DFT results

Crystal; System; Functional; Remark; Zn 2p3/2 core-level shift with respect to the substrate line [eV]
hydroxylated wurtzite ZnO(0001) surface with 5.6 OH per nm² in bridge sites; "surface Zn atom (bonded to 3 O, and to S of the adsorbate; 1.4 Å below the adsorbate-free surface's top heavy atom) beside intact adsorbed H2S, adsorbed at an areal density of 0.92/nm²"; PBEsol ΔSCF on r²SCAN+rVV10 geometries; "its lab check passed, but had no case like this; the slab has an unscreened polarization field; the slab's own field lowers the top's lines by roughly 0.2 eV against the substrate's; at best metastable, as a reacted form is lower; a bond of the surface opens"; 0.41